Calculated properties

Formula  Symmetry  Case  Theory  Remark  Result
one adsorbed Zr atom on an Rh(100) substrate  -  -  r²SCAN+rVV10  the program warned about an electronic state  nearest Rh neighbor distance in the transition-state geometry of the most favorable hop 2.29 Å; height above the topmost atom of the clean surface at the saddle point of the lowest-barrier hop 1.81 Å; q_Bader(TS), lowest-barrier hop 1.33 e; magnitude of the adatom's Hirshfeld spin moment at the transition state of the lowest-barrier hop 0.00 μB
dangling bond on an In atom bonded to two As and one O, close to the interface of In-terminated InAs(001) with Al2O3  -  0.7 Å into the InAs from interface 2, the lower cation-terminated (001) face of InAs against Al2O3, total charge 0, reaction: In• + HF → In-F + H  LC-ωPBE  one path at one site in one model; not checked against measurements  reaction energy ΔE_r with non-interacting reactants and non-interacting products 0.67 eV
B on Si's site near the interface of pseudomorphic Si0.75Ge0.25 on Si(001)  -  2.0 Å into the Si from interface 1, at a site bonded to 4 Si  TASK  one site in one model; shallow levels aren't counted  stable charge state for E_F from E_V to E_C in Si0.75Ge0.25 -1 e
NiCl2(10-14)  -  ligand transfer Cl* + CH3COOH → CH3COO* + HCl, which hands CH3COO to a top Ni atom (originally bonded to 5 Cl), 1.44 nm² surface cell  RPBE//r²SCAN+rVV10  r2SCAN+rVV10 missed its lab check on barriers  reaction barrier with respect to the adsorbed reactant 1.36 eV; saddle-point energy relative to the separated reactants 1.02 eV; reverse activation energy from the adsorbed products 0.02 eV; max_(i<j) (E_j − E_i) along the reaction path, including desorption 1.36 eV
θ-TaN(0001), with a full layer of NH in the places of the next N  -  adsorbed product of the step N-TaCl4* + NH2 → N-TaCl3(NH2)* + Cl (earlier: TaCl5 binds at N-H and loses Cl as HCl), coverage 1.12 per nm²  r²SCAN on r²SCAN+rVV10 geometries  an idealized termination; the product may have lower forms  work function of the adsorbate-covered surface 4.58 eV
Mn on the Al site at the coincidence interface between Al3Sc(111) and Ta-terminated TaN(0001) in the WC structure  -  areal solute density 1/0.87 nm⁻², commensurate 1:4 surface cells, θ = 0°, ε(TaN) = -1.6%, -1.6%  PBEsol  the same calculation in r2SCAN missed its lab check; an idealized interface, with no sites tried inside the TaN; the conductor would break within itself first  change in Griffith work of interfacial separation per solute atom (Rice-Wang, negative if embrittling), solute on the Al3Sc fracture surface -0.07 eV
antipolar Pbca-Hf0.5Zr0.5O2 with 12.5% of the host cations replaced by yttrium and 3.12% of the oxygen sites left vacant to compensate  -  epitaxial constraint: polar phase (001), biaxial strain -2%, orientation of lowest energy for this phase, 1 SQS, Hf14Zr14Y4O62  PBEsol  not checked against measurements  computed band gap (counting any defect levels) 3.79 eV
amorphous mixed oxide of indium, gallium and zinc in the atomic proportions 10:1:1  -  O atom (of a hydroxyl; neighbours Ga at 1.86 Å (which has 5 O), In at 2.24 Å (6 O); H at 0.996 Å; 1.0 Å from the defect) at interstitial H (charge +1; as a hydroxyl; nearest metals Ga at 2.4 Å, In at 2.6 Å, In at 2.8 Å, In at 2.9 Å and Zn at 3.2 Å), 1 eV broadening applied, energy calibrant: measured ZnO peak  LAK with a full core hole on r²SCAN geometries  not checked against measurements; a learned potential made the glass; includes a lasting rearrangement of the glass  O K-edge absorption cross section at the 1st of 3 peaks 0.97 Mb; X-ray absorption cross-section σ at the 2nd of 3 O K-edge peaks 1.60 Mb; oxygen K-edge X-ray absorption cross section at peak 3 of 3 0.35 Mb
GaN  -  defect pair of P at the N position and a Ga vacancy defect (P_N–Vac_Ga), total spin moment of 0 μB in the -1 charge state and 1 μB in the -2 charge state  r2SCAN  the same atoms are lower as another defect; such energies were too low in their lab check  vertical photoionization energy for electron emission from charge state -2 1.07 eV; vertical emission energy for recombination of a valence band hole with the defect in charge state -2 1.30 eV
the reaction Ti(CH3)(NH2)Cp2* → Ti(CH3)Cp2* + NH2* on N/Ti-terminated TiN(100)  -  -  harmonic transition-state theory on r²SCAN+rVV10//rev-vdW-DF2  the same calculation in rev-vdW-DF2 missed its lab check on barriers; the barrier may be too low, as DFT didn't follow the whole path  log10(k_1/s⁻¹), forward step, T = 200 °C 3.6; log10(k_1/s⁻¹), forward step, T = 300 °C 5.4; log10(k_1/s⁻¹), forward step, T = 400 °C 6.7; base-10 logarithm of the per-site reverse rate constant in s⁻¹ at 300 °C and unit coverages 3.1
O loss from WO2Cl2* to give WOCl2* and O* on the Si-terminated (112) facet of tetragonal-phase WSi2 already carrying 7.2 H adatoms per nm²  -  surface cell area 1.24 nm²  harmonic transition-state theory on r²SCAN+rVV10//rev-vdW-DF2  the same calculation in rev-vdW-DF2 missed its lab check on clean surfaces' barriers; the layer rearranges into a higher form than its reference, and a lower one may exist; may be too fast, as any rise to the separated fragments isn't counted  log10(k_1/s⁻¹), forward step, T = 200 °C 1.8; log10(k_1/s⁻¹), forward step, T = 300 °C 3.7; log10(k_1/s⁻¹), forward step, T = 400 °C 5.0
Zn-substituted InSb (F-43m, 1.56% Zn occupancy on the In site, 2.3×10²⁰ cm⁻³)  -  periodic impurity array (q = 0), undoped r2SCAN+rVV10 latt. params., w/o SOC  LAK on r²SCAN geometries  the same calculation in HSE06 missed its lab check  optical band gap widening of the undoped host with the same number of holes in the rigid-band model 0.270 eV; optical effective mass m*_opt (undoped host, rigid bands, same hole concentration) 0.371 mₑ; rigid-band unscreened plasma energy of the pristine host at equal hole density 0.916 eV
pristine Ir(111)  -  band of the skeletal bend at CH bonded to two C and Pt (mixed with the skeletal bend at C bonded to three C; the lower in wavenumber of 2 such; 2 modes per cell) at the reacting site after the step Pt(MeCp)Me3 → Pt(MeCp)Me2* + Me*, cell area 1.0 nm²  r²SCAN+rVV10  such values missed their lab check in r2SCAN+rVV10; other bonds also changed, which the equation doesn't show; the product may have lower forms  harmonic vibrational frequency of the band's lowest mode 310 1/cm; position of the band's highest-lying mode in the harmonic approximation 323 1/cm
reaction Ru(C2H5)Cp(CO)* → Ru(C2H5)(CO)* + (Cp)* on Ru(10-15)  -  -  harmonic transition-state theory on optB88-vdW//rev-vdW-DF2  the same calculation in rev-vdW-DF2 missed its lab check on barriers; an adsorbate's ring lies on the surface, and has nearly left its metal; the barrier may be too low, as DFT didn't follow the whole path; the barrier may be far too high, as the path may not begin at the reactant's lowest pose  log10(k_1/s⁻¹), forward step, T = 200 °C 8.4; log10(k_1/s⁻¹), forward step, T = 300 °C 9.2; log10(k_1/s⁻¹), forward step, T = 400 °C 9.7
AlN  -  defect pair of Sc at the Al position and Zr at the Al position (Sc_Al–Zr_Al), charge -1, spin 1, about Cs symmetry, nucleus: Al with 4 N at 1.83 to 1.90 Å, 3.24 Å from the atom with the most spin, mean of 2 alike  HSE06  the sign means little, as η is near 1  ²⁷Al nuclear quadrupole coupling constant (NQCC) -3.04 MHz; electric field gradient asymmetry parameter 0.97
MgO  -  defect pair of Al at the Mg position and Ti at the Mg position (Al_Mg–Ti_Mg), charge +1, spin 1, about C2v symmetry, nucleus: O with 1 Al at 1.96 Å and 5 Mg at 2.10 to 2.25 Å, 4.59 Å from the atom with the most spin, mean of 2 alike  HSE06  -  ¹⁷O A-tensor eigenvalue of smallest magnitude -0.26 MHz; intermediate-magnitude principal value of the ¹⁷O hyperfine tensor -0.28 MHz; oxygen-17 hyperfine interaction tensor eigenvalue farthest from zero -0.68 MHz; core correction A_1c to the ¹⁷O Fermi-contact hyperfine coupling 0.01 MHz
fluorinated anatase TiO2(101), with 10.3 F per nm²  -  reaction Ti(HCOO)* + 3 F* → Ti vacancy + TiF3(HCOO)(g) at a top Ti atom (originally bonded to 4 O and 2 F), 1.16 nm² cell  rev-vdW-DF2//r²SCAN+rVV10  not checked against measurements  energy to desorb the etch product 2.87 eV
aq. reaction producing PH3 + AlCl(OH)2(H2O) from HCl + Al(OH)2(PH2)(H2O)  -  non-ionized species at 1 mol·L⁻¹ in pure water, solvent not modeled explicitly  DLPNO-CCSD(T)/CBS//B3LYP-D4 plus ωB97M-V/SMD solvation  checked against only a few measurements  Δ_rG(25 °C) -131.0 kJ/mol
Mo  Im-3m  cleavage through a sheet of Be on Mo sites in the (100) plane, 2.52 Be per nm² or 1 per 4 primitive cells of the plane, neutral cell, cut between atomic planes 1.58 Å apart  r2SCAN  r2SCAN probably overstates the clean faces' magnetism  maximum atomic moment m_max at a rigid cleavage opening of 2.2 Å 0.90 μB; largest magnetic moment on any atom after complete rigid separation 1.10 μB
zincblende AlP  No. 216  vanadium at the Al position, Δμ_i = 0 for all elements, relative to the elemental phases  r²SCAN with HSE06 band edges  not checked against measurements  defect formation energy at mid-gap 1.16 eV; energetically most favorable charge state, Fermi level halfway between VBM and CBM 0.00 e
Pd(111) with subsurface interstitial H  -  weakest-bound of 9 H_ads per cell (15.1 nm⁻²) taken to its lowest-energy site with depth between 2.15 and 4.3 Å, the rest remaining H_ads  RPBE on rescaled rev-vdW-DF2 geometries  the same calculation in rev-vdW-DF2 missed its lab check on pure metals  energy relative to the H adatom 0.33 eV
Zn4SeS3  P-43m  I on S's site, an ordered alloy, in the growth that favours it most, with chemical potentials relative to the elements of -1.06 eV for I and -1.97 eV for S  r²SCAN with HSE06 band edges  not converged with the cell's size; not checked against measurements  formation energy E_f of the defect with charge +1 for a Fermi level at the top of the valence band -1.15 eV; formation energy E_f of the defect with charge -1 for a Fermi level at the top of the valence band 5.57 eV; defect formation energy at mid-gap 0.37 eV
clean strained-Si (001) surface (2×1, +3.0% in-plane strain)  -  neutral Bi atom on Si's site, 2.51 nm² surface cell  r²SCAN+rVV10  this method missed its lab check; a bare dimer is flat rather than buckled in some state; on this stretched face a flat dimer may be lower; the reference has a trapped carrier, so it depends on that one's depth  E_seg, 9th → 2nd layer (negative if favorable) -0.61 eV; energy of the atom in the third layer between the dimer rows relative to the ninth layer -0.49 eV; ΔE(9→4) between dimer rows, negative when favorable -0.43 eV; E(layer 6) − E(layer 9) -0.14 eV
H2O2/NH3 oxidation of the Ge-Ge bond in GeH(OH)2-GeH3, a cluster model of germanium, in water  -  3 extra explicit H2O, preassociated etchant at 1 mol/L, multistep oxidation  B3LYP-D4/C-PCM  this method missed its lab check; ωB97M-V's barriers for Ge and SiGe are far above those from measured etch rates  ΔG at 25 °C from the lower to the upper of the two points defining the ωB97M-V barrier 90.7 kJ/mol